DFT results

amorphous SiO2 with 4.1 OH per 100 Å² of surface, reaction O-[C3H9Si]* + Ru(EtCp)2 → O-Ru(EtCp)* + [C3H9Si]EtCp (Ru(EtCp)2 = bis(ethylcyclopentadienyl)ruthenium) at a full inhibitor layer of hexamethyldisilazane (bound by SiMe3(NHSiMe3) + H* → SiC3H9* + SiC3H11N; 2.8 per nm²), less one molecule per cell,, 1.45 nm² cell by r2SCAN+rVV10 (remark: not checked against measurements; one patch of a glass that a learned potential made; the slab has a lower form) → energy of the adsorbed products relative to the separated reactants 2.67 eV
Mo3Si(1 1 1) [Pm-3n, cubic], outer planes as cut: Si/Mo3/Si/Mo3 at depths of 0.0/0.7/1.4/2.1 Å by RPBE//rev-vdW-DF2 (remark: not checked against measurements) → surface formation energy (at mid-range chemical potentials) 2.51 J m-2
SnO2 (P42/mnm) with Bi on 2.08% of the Sn sites (5.7×10²⁰ cm⁻³), periodic array of neutral dopants, at the undoped r2SCAN lattice, no spin-orbit coupling by LAK on r2SCAN geometries (remark: not checked against measurements) → calculated mean energy of the minority-spin Bi s level in the gap (above the valence band edge) 2.08 eV, calculated bottom of the minority-spin Bi s level in the gap (above the valence band edge) 2.01 eV, calculated top of the minority-spin Bi s level in the gap (above the valence band edge) 2.14 eV, filling of the minority-spin Bi s level in the gap 0.0 %, share on Bi of the minority-spin Bi s level in the gap 29 %
free pair of neutral hafnium and iridium atoms, lowest electronic state found, head-on collision, by centre-of-mass energy by scalar-relativistic ωB97M-V (remark: not checked against measurements; lacks spin-orbit coupling, which matters here) → r_min(E = 1 eV) 1.712 angstrom, r_min(E = 3 eV) 1.669 angstrom, r_min(E = 10 eV) 1.566 angstrom, r_min(E = 30 eV) 1.411 angstrom, r_min(E = 100 eV) 1.194 angstrom
CH3Cl* ⟶ CH3* + Cl* at the Al-terminated (110) facet of γ-phase TiAl by r2SCAN+rVV10//rev-vdW-DF2 (remark: not checked against measurements; the slab's lower magnetic state isn't used) → reaction energy for separately adsorbed reactants and products -1.28 eV
β-ZrSi [Cmcm], axes c < a < b by r2SCAN + Boltzmann transport with electron-phonon scattering (remark: this method missed its lab check) → phonon-limited electrical resistivity along a at 295 K 14.5 μΩ·cm, phonon-limited electrical resistivity along b at 295 K 14.0 μΩ·cm, electron-phonon resistivity at 295 K along [001] 11.0 μΩ·cm, phonon-limited resistivity 3/Tr(σ) at 295 K 12.9 μΩ·cm, phonon-limited electron mean free path at 295 K, calculated as ρλ divided by the phonon-limited resistivity 17.9 nm
Pt in place of one Ti atom 2.2 Å below the Ti(0001) surface by BEEF-vdW on rescaled rev-vdW-DF2 geometries (remark: the same calculation in rev-vdW-DF2 missed its lab check on pure metals; magnetic, but relaxed without spin) → substitution energy of Pt for Ti relative to bulk Pt and bulk Ti -1.40 eV, E_segr from a like site at 4.5 Å depth to this site (negative if exothermic) 0.28 eV
rock salt AlN with Mg on 25% of the cation sites and Ta on 12.5% of the cation sites, stress-free, one quasi-random Al30Mg12Ta6N48 cell by r2SCAN+rVV10 → mean atomic charge of Al from Bader analysis 2.53 e, mean atomic charge of Ta from Bader analysis 2.63 e, mean atomic charge of Mg from Bader analysis 1.71 e, mean atomic charge of N from Bader analysis -2.34 e
initially bare amorphous Al2O3, after adsorbing 2.7 HF per nm², removal of one surface atom as H2O(g), 1.11 nm² cell by HSE06//r2SCAN+rVV10 (remark: not checked against measurements; a rebuilt layer, which a real surface needn't reach; an upper bound; one patch of a glass that a learned potential made) → E_rem, lowest value among the sites found, any ligands sourced from the surface 3.03 eV
ZnInGaO4 [R3m, rhombohedral], Si on the Zn site by DD-RSH-CAM (remark: a further charge may be stable) → max. stable charge state q 2 e, lower limit of the stable charge states 0.00 e
the aqueous reaction HF + Si(OH)2(NH2)(N(SiH3)2) → SiF(OH)2(NH2) + SiH3(NHSiH3), undissociated molecules at 1 mol/L in pure water, no explicit solvent by ωB97M-V/C-PCM//B3LYP-D4 (remark: checked against only a few measurements) → Gibbs free energy of reaction at 25 °C -78.0 kJ/mol
β-Si3N4(0001) (NH2: 6.0 nm⁻², NH: 6.0 nm⁻²), band of the Mo-N stretch of N bonded to Mo and Si (mixed with the twist of NH2 bonded to two Si; Si-N stretch of N bonded to Mo and Si; one mode per cell) at the reacting site before the step N-MoF5* + NH3 → N-MoF4(NH2)* + HF (earlier: MoF6 binds at N-H and loses F as HF; one surface proton had also moved), 1.5 nm² cell by r2SCAN+rVV10 → mean bond distance of the stretching bonds 1.768 angstrom, interatomic force constant along the bond axis, from the Cartesian Hessian 31.6 eV/Å², proportion of the band due to the named motion 30 %
monoclinic (P21/c) ZrO2 with Sn on 6.25% of the cation sites and uncompensated vacancies on 1.56% of the O sites, stress-free, one quasi-random Zr30Sn2O63 cell by HSE06 (remark: not checked against measurements) → calculated energy band gap (counting any defect levels) 3.40 eV
gas-phase ion-pair formation e⁻ + LiMe → Li⁺ + CH3⁻ + e⁻ by PBE0-D3(BJ)//ωB97X-D3(BJ) (remark: not checked against measurements) → thermochemical threshold at 0 K 7.48 eV
surface reaction CH3CH2CH2CH2_ads → CH3CH2CHCH2_ads + H_ads on single-crystal Ir(211) by RPBE//rev-vdW-DF2 (remark: not checked against measurements) → reaction energy for separately adsorbed reactants and products -0.59 eV
p(2×2) asymmetric-dimer reconstruction of clean Si(100), Hf atom (bonded to 4 Cl, and to 2 Si of the surface) of intact adsorbed HfCl4, coverage 0.85 per nm² by r2SCAN ΔSCF on r2SCAN+rVV10 geometries (remark: its lab check passed, but had no case like this; its calibration, in a metal, may not carry over; at best metastable, as a reacted form is lower; less sure, as electrons probably drifted into a level that the hole pulls down; less sure for a transition metal in a compound) → Hf 4f7/2 binding energy (referenced to the vacuum level of the adsorbate-free surface, calibrated to one measured line) 22.21 eV
Sr3Sn5 [Cmcm, orthorhombic], r2SCAN structure, axes b < a < c by HSE06 → Fermi velocity averaged over the Fermi surface 5.48 ×10⁵ m/s
CH3NH2 adsorbed on the (110) facet of Al3Ta with Al as the terminating layer by optB88-vdW//rev-vdW-DF2 (remark: the same calculation in rev-vdW-DF2 missed its lab check) → binding energy to the surface (negative if bound) -1.10 eV, reaction energy to form it from the gases CH4, NH3 and H2 -0.08 eV
LuRhGe [Pnma, orthorhombic], r2SCAN structure, axes b < a < c by r2SCAN + Boltzmann transport with a constant relaxation time (remark: this method missed its lab check on Hall coefficients for a constant mean free path) → low-field ordinary Hall constant at 295 K for a field applied along the a direction (positive if hole-like) 3.47 ×10⁻¹⁰ m³/C, ordinary low-field Hall coefficient RH for B ∥ b at 295 K (negative for electrons) 2.29 ×10⁻¹⁰ m³/C, low-field ordinary Hall coefficient RH at 295 K for B ∥ c -3.01 ×10⁻¹⁰ m³/C, directionally averaged low-field Hall coefficient R0 at T = 295 K 0.916 ×10⁻¹⁰ m³/C
amorphous HfO2 with 6.7 OH per 100 Å² of surface, reaction FC6H4NH2 → FC6H4NH2* (which only swaps a proton with the surface), 1.19 nm² cell, gas at 10 Pa by transition-state theory on rev-vdW-DF2//r2SCAN+rVV10 (remark: this method missed its lab check on sticking probabilities; a lower path may exist; one patch of a glass that a learned potential made; the saddle may be that of another motion; the step only swaps a proton, and leaves the molecule whole) → Arrhenius activation energy at 250 °C, relative to the adsorbed state 1.12 eV, lg(k/s⁻¹) for the reaction starting from the adsorbed state, 250 °C 2.3, log10 of the forward turnover frequency in s⁻¹ at 250 °C, neglecting the reverse reaction -1.5
amorphous In-Ga-Zn-O (In:Ga:Zn = 10:1:1), In atom (bonded to 6 O at 2.11 to 2.41 Å), defect-free, quenched sample 4 by HSE06 on r2SCAN geometries (remark: such values missed their lab check, which had only other elements; a learned potential made the glass) → ¹¹⁵In NQCC (C_Q) 226 MHz
amorphous In-Zn oxide (In:Zn = 1:3), O atom (bonded to 2 In and 2 Zn; 3.61 Å from the defect) at an O vacancy (charge 0; the missing O was bonded to 1 In and 3 Zn; nearest metals Zn at 1.7 Å, In at 1.9 Å, Zn at 2.1 Å, Zn at 2.4 Å and Zn at 3.2 Å) by r2SCAN (remark: not checked against measurements; a learned potential made the glass; it may ionize in a larger cell; with the core hole its sign may differ) → initial-state O 1s binding energy relative to the average for oxygen in the defect-free film -0.20 eV, defect-induced initial-state shift in the O 1s binding energy of the same atom 0.01 eV
gas-phase dissociative ionization e⁻ + ZnEt(SH) → ZnEt⁺ + SH + 2 e⁻ by CCSD(T)//ωB97X-D3(BJ) (remark: not checked against measurements) → thermochemical threshold at 0 K 10.68 eV
TaSi2 [P6222], interstitial O by r2SCAN → relaxation volume V_rel calculated with a supercell of 243 lattice sites 8.2 Å³, minimum interatomic distance between the defect atom and Si 1.68 angstrom, Bader charge on the O point-defect atom -1.76 e